Simulation summary

Formula  System  Theory  Remark  Result
HfO2:(Lu,Nb) in the polar Pca2₁ phase, on 3.12% and 3.12% of cation sites respectively  no applied stress, one quasirandom Hf30LuNbO64 supercell, single-domain homogeneous reversal, Pbcm-mediated, O crossing from one side of the cation planes to the other  HSE06 on r2SCAN+rVV10 geometries  not checked against measurements  switching barrier 194.2 meV per formula unit
Zn-Ti co-doped wurtzite Al0.67Sc0.33N with 4.17% Zn and 4.17% Ti on the cation sites  fully relaxed, one Al28Sc16Ti2Zn2N48 SQS, lowest unconstrained polarization switching pathway found for 48 f.u.  HSE06 on r2SCAN+rVV10 geometries  not checked against measurements; its saddle is one of uniform reversal  switching barrier 50.4 meV per formula unit
layer-ordered wurtzite AlN with Sc on 16.7% of cation sites, filling one basal plane after the next adjacent one  Al40Sc8N48 cell at zero stress, most favorable ferroelectric switching path found without constraints in 48 formula units  DFT (LDA)  not checked against measurements  switching barrier 79.0 meV per formula unit
Hf0.5Zr0.5O2:(Ga,Ta) in the polar Pca2₁ phase, on 12.5% and 12.5% of cation sites respectively  all stresses relaxed to zero, one SQS model Hf12Zr12Ga4Ta4O64, homogeneous (not domain-wall) switching with polar and spacer layers swapped  r2SCAN+rVV10  not checked against measurements; another path to the same state is lower  switching barrier 33.2 meV per formula unit
polar orthorhombic (Pca21) HfO2 with Al on 6.25% of the cation sites and compensating vacancies on 1.56% of the O sites  (111) film at +1% biaxial strain, one quasi-random Hf30Al2O63 cell, uniform polarization reversal with the polar and spacer layers swapping roles  DFT-PBEsol  not checked against measurements  switching barrier 59.8 meV per formula unit; energy of the reversed state relative to the start, with the dopants left in place 25.4 meV per formula unit; spontaneous polarization (half the charge switched along c) 43.2 μC/cm²
ZrO2:Mg (Pca2₁, 3.12% cation-site substitution, 1.56% of O sites vacant for charge balance)  +2% biaxially strained (111) film, disorder represented by a single Zr31MgO63 SQS, concerted polarization flip along the tetragonal pathway  r2SCAN+rVV10  not checked against measurements  switching barrier 19.7 meV per formula unit; energy of the reversed state relative to the start, with the dopants left in place 5.6 meV per formula unit; spontaneous polarization (half the charge switched along c) 43.1 μC/cm²; spontaneous polarization (normal to the film) 24.5 μC/cm²
HfO2:Sr (Pca2₁, 3.12% cation-site substitution, 1.56% of O sites vacant for charge balance)  (001)-oriented film at -1% epitaxial strain, biaxial, one Hf31SrO63 special quasirandom structure, uniform switching through the Pbcm phase, oxygen ions passing through the cation planes  r2SCAN+rVV10  not checked against measurements  switching barrier 156.9 meV per formula unit; energy of the reversed state relative to the start, with the dopants left in place -0.1 meV per formula unit; spontaneous polarization (half the charge switched along c) 65.0 μC/cm²
layer-ordered wurtzite GaN with Sc on 33.3% of cation sites, filling one basal plane after the next adjacent one  Ga32Sc16N48 cell at zero stress, most favorable ferroelectric switching path found without constraints in 48 formula units  r2SCAN+rVV10  not checked against measurements  switching barrier 78.3 meV per formula unit
B-doped wurtzite AlN with B on 4.17% of cation sites  -3% biaxially strained (0001) film, disorder represented by a single Al46B2N48 SQS, concerted polarization flip through the flat-layered hexagonal structure  DFT-r2SCAN  not checked against measurements  switching barrier 650.1 meV per formula unit; energy of the reversed state relative to the start, with the dopants left in place 0.0 meV per formula unit
wurtzite Al0.67Sc0.33N with In on 16.7% of the cation sites  stress-free, one quasi-random Al24Sc16In8N48 cell, lowest unconstrained path found for polarization reversal in 48 formula units  DFT-PBEsol  not checked against measurements  switching barrier 71.6 meV per formula unit
In-doped wurtzite AlN with In on 8.33% of cation sites  (0001) film, εxx = εyy = +1%, single SQS cell (Al44In4N48), lowest unconstrained switching pathway found, 48 f.u. switched  HSE06 on r2SCAN+rVV10 geometries  not checked against measurements  switching barrier 85.7 meV per formula unit
polar orthorhombic (Pca21) Hf0.5Zr0.5O2 with Ca on 3.12% of the cation sites and compensating vacancies on 1.56% of the O sites  (001) film at -1% biaxial strain, one quasi-random Zr16Hf15CaO63 cell, uniform polarization reversal with oxygen crossing the cation planes, through Pbcm  DFT (LDA)  not checked against measurements  switching barrier 145.2 meV per formula unit; energy of the reversed state relative to the start, with the dopants left in place 0.6 meV per formula unit; spontaneous polarization (half the charge switched along c) 65.8 μC/cm²
wurtzite AlN with Lu on 8.33% of the cation sites  (0001) film at +3% biaxial strain, one quasi-random Al44Lu4N48 cell, uniform polarization reversal through the layered hexagonal structure  DFT-PBEsol  not checked against measurements  switching barrier 162.6 meV per formula unit; energy of the reversed state relative to the start, with the dopants left in place 0.2 meV per formula unit; spontaneous polarization (half the charge switched along c) 110.9 μC/cm²
B-doped wurtzite Al0.67Sc0.33N with B on 16.7% of cation sites  (0001) film, εxx = εyy = +1%, single SQS cell (Al24Sc16B8N48), lowest unconstrained switching pathway found, 48 f.u. switched  HSE06 on r2SCAN+rVV10 geometries  not checked against measurements  switching barrier 78.1 meV per formula unit
Ca,O-codoped wurtzite Al0.67Sc0.33N with 8.33% of the cation sites occupied by Ca and 8.33% of the anion sites by O  fully relaxed, one Al28Sc16Ca4N44O4 SQS, lowest unconstrained polarization switching pathway found for 48 f.u.  DFT-PBEsol  not checked against measurements  switching barrier 52.0 meV per formula unit
Lu-doped wurtzite GaN with Lu on 25% of cation sites  zero stress, single Ga36Lu12N48 SQS, homogeneous polarization switching via the nonpolar h-BN-like phase  r2SCAN+rVV10  not checked against measurements  switching barrier 297.7 meV per formula unit; energy of the reversed state relative to the start, with the dopants left in place 6.5 meV per formula unit; spontaneous polarization (half the charge switched along c) 117.2 μC/cm²